DFT results

NaLiSb₂F₁₂ (space group R3̄m, no. 166) (+0.8% biaxial strain parallel to (101̄0)) was studied in RPBE, where its E_strain equals 0.230 meV atom⁻¹ and its average in-plane stress (tensile positive) equals 0.229 GPa. Nb₂O₅ (space group Pbam, no. 55) (uniaxial [010] strain of -0.5%) was studied in DFT (PBEsol), where its E_strain equals 0.030 meV atom⁻¹ and its axial stress under uniaxial loading (tensile positive) equals -0.123 GPa. cubic CsO₄Cl (+1.2% biaxial strain parallel to (111)) was studied in SevenNet-l3i5 (machine-learned potential), where its E_strain equals 0.287 meV atom⁻¹ and its average in-plane stress (tensile positive) equals 0.170 GPa. ordered Cd₀.₈Hg₀.₂S (space group I4̄m2, no. 119) (+1.5% [100]/[001] shear strain) was studied in PET-OMat-S (machine-learned potential), where its E_strain equals 0.482 meV atom⁻¹ and its shear stress equals 0.391 GPa. Within DFT (PBEsol), Li₄CaN₂ (space group I4₁/amd, no. 141) (-2.4% biaxial strain parallel to (001)) is found to have an E_strain of 7.945 meV atom⁻¹ and an average in-plane stress (tensile positive) of -3.871 GPa. Within MACE-MPA-0 (machine-learned potential), Ni2GaBi (space group Pmn21) (+0.8% biaxial strain in the (001) plane) is found to have an E_strain of 0.564 meV atom⁻¹ and an average in-plane stress (tensile positive) of 0.706 GPa. La₂Ti₂O₇ pyrochlore (ε = +1.5% along [110], all other strain components zero) was studied in r2SCAN meta-GGA, where its E_strain equals 2.498 meV atom⁻¹ and its axial stress under uniaxial loading (tensile positive) equals 4.513 GPa. Within rVV10, W₂MoN₃ (space group P3m1, no. 156) (+2% biaxial strain parallel to (0001)) (remark: doubtful) is found to have an E_strain of 10.24 meV atom⁻¹. Within MACE-MPA-0 (machine-learned potential), MgCo7O8 (space group P3m1) (-0.75% uniaxial strain along [0001]) (remark: not the ground state) is found to have an E_strain of 0.283 meV atom⁻¹ and an axial stress under uniaxial loading (tensile positive) of -0.985 GPa. CaI₂ (space group Pnnm, no. 58) (ε = +1.6% along [010], all other strain components zero) was studied in r2SCAN meta-GGA, where its E_strain equals 0.993 meV atom⁻¹ and its axial stress under uniaxial loading (tensile positive) equals 0.471 GPa. Within PET-OMat-S (machine-learned potential), MnPtTe2 (space group Imm2) (+3.6% biaxial strain in the (001) plane) is found to have an E_strain of 13.37 meV atom⁻¹ and an average in-plane stress (tensile positive) of 2.479 GPa. Within HSE06 hybrid DFT, cubic SrTiO₃ (space group Pm3̄m, no. 221) (ε = +1.5% along [111], all other strain components zero) (remark: doubtful: it includes the strain energy of another functional's geometry) is found to have an E_strain of -3.895 meV atom⁻¹. Na₂TaNbO₆ (space group P4/mmm, no. 123) (-3% biaxial strain parallel to (001)) was studied in DFT (PBE), where its E_strain equals 37.14 meV atom⁻¹ and its average in-plane stress (tensile positive) equals -16.71 GPa. SnSiGe2 (space group P63mc) (-1.6% biaxial strain in the (0001) plane) was studied in GFN1-xTB (tight binding), where its E_strain equals 4.868 meV atom⁻¹ and its average in-plane stress (tensile positive) equals -1.828 GPa. Within PET-OMat-S+D3(BJ) (machine-learned potential), Ga₅AlSb₆ (space group Cm, no. 8) (+3.6% [010]/[100] shear strain) is found to have an E_strain of 2.767 meV atom⁻¹ and a shear stress of 0.844 GPa. Within DFT (PBE), K₆Si₂O₇ (space group P2₁/c, no. 14) (+4.5% biaxial strain parallel to (100)) is found to have an E_strain of 15.27 meV atom⁻¹ and an average in-plane stress (tensile positive) of 3.042 GPa. CdZn₃S₂Se₂ (space group R3m, no. 160) (+2.4% biaxial strain parallel to (112̄0)) was studied in r²SCAN+D3(BJ), where its E_strain equals 9.718 meV atom⁻¹ and its average in-plane stress (tensile positive) equals 2.894 GPa. Within DFT (PBEsol), ordered Ba₀.₂₅Sr₀.₇₅F₂ (space group R3̄m, no. 166) (+1% biaxial strain parallel to (0001), zero out-of-plane strain) is found to have an E_strain of 1.017 meV atom⁻¹ and an average in-plane stress (tensile positive) of 1.491 GPa. Within GFN1-xTB (tight binding), wurtzite GaP (uniaxial [112̄0] strain of +1%) is found to have an E_strain of 0.714 meV atom⁻¹ and an axial stress under uniaxial loading (tensile positive) of 1.021 GPa. Within DFT (PBE), GaAlSbBi (space group P3m1) (+0.75% biaxial strain in the (0001) plane) is found to have an E_strain of 0.991 meV atom⁻¹ and an average in-plane stress (tensile positive) of 0.706 GPa. ordered Sn₀.₂₅Si₀.₇₅ (space group P4̄m2, no. 115) (+3% biaxial strain parallel to (001), zero out-of-plane strain) was studied in PET-OMat-S (machine-learned potential), where its E_strain equals 20.54 meV atom⁻¹ and its average in-plane stress (tensile positive) equals 4.277 GPa. Within DFT (PBEsol), ScInAlN₃ (space group Cm, no. 8) (-1.2% biaxial strain parallel to (001)) is found to have an E_strain of 3.117 meV atom⁻¹ and an average in-plane stress (tensile positive) of -3.092 GPa. Sr₃ZrTi₂O₉ (space group Cmmm, no. 65) (-2.25% biaxial strain parallel to (001)) was studied in DFT-LDA, where its E_strain equals 18.23 meV atom⁻¹ and its average in-plane stress (tensile positive) equals -10.78 GPa. tetragonal scheelite BiVO₄ (space group I4₁/a, no. 88) (ε = +1.5% along [110], all other strain components zero) was studied in SevenNet-l3i5 (machine-learned potential), where its E_strain equals 1.824 meV atom⁻¹ and its axial stress under uniaxial loading (tensile positive) equals 2.916 GPa. Within SevenNet-0 (machine-learned potential), PtPdNi2Si4 (space group Pm) (+2% biaxial strain in the (010) plane) is found to have an E_strain of 2.668 meV atom⁻¹ and an average in-plane stress (tensile positive) of 1.580 GPa. Al3As2Sb (space group I-4m2) (-1% biaxial strain in the (001) plane) was studied in r2SCAN meta-GGA, where its E_strain equals 1.704 meV atom⁻¹ and its average in-plane stress (tensile positive) equals -1.106 GPa. Within Stillinger-Weber (force field), Zn3SSe2 (space group P3m1) (-0.5% uniaxial strain along [1-100]) is found to have an E_strain of 0.141 meV atom⁻¹ and an axial stress under uniaxial loading (tensile positive) of -0.407 GPa. Ge₂SiN₄ (space group Pm, no. 6) (+3.6% [001]/[010] shear strain) was studied in MACE-MPA-0 (machine-learned potential), where its E_strain equals 3.285 meV atom⁻¹ and its shear stress equals 2.469 GPa. Within MACE-MPA-0+D3(BJ) (machine-learned potential), Sc3TaO7 (space group C2221) (+0.8% biaxial strain in the (010) plane) is found to have an E_strain of 1.634 meV atom⁻¹ and an average in-plane stress (tensile positive) of 2.756 GPa. Within DFT (PBEsol), Mg₂CdZn₂Te₅ (space group Imm2, no. 44) (-0.75% biaxial strain parallel to (010)) is found to have an E_strain of 0.804 meV atom⁻¹ and an average in-plane stress (tensile positive) of -0.548 GPa. Within DFT (PBEsol), alpha-CsPbBr₃ (+1.5% biaxial strain parallel to (111)) is found to have an E_strain of 1.015 meV atom⁻¹ and an average in-plane stress (tensile positive) of 0.293 GPa. In₃Ga₃S₂Se₄ (space group Cm, no. 8) (-2.25% biaxial strain parallel to (001)) was studied in PBE+D3(BJ), where its E_strain equals 5.740 meV atom⁻¹ and its average in-plane stress (tensile positive) equals -1.607 GPa.